Computed values

- Pb2PtSn3O12 in P2/c, #13: r²SCAN+rVV10 mass per unit volume 8.79 g cm⁻³, cohesive energy per atom 4.56 eV atom⁻¹
- La4AgCu3O4Se4 in P-42m, #111, (112) slab: r²SCAN surface formation energy 0.61 J/m^2